Calculated properties

| compound | space group | system | method | remark | μh (photodiode) [cm²/(V s)] |
|---|---|---|---|---|---|
| AlGeO₃ | No. 162 | wavelength: 213, thickness: 1200, diameter: 40, bias: 3, gap: HSE06, bands: semilocal, electron mobility: 60 | AMSET (on r2SCAN's bands) | with an input set by hand | 66.4 |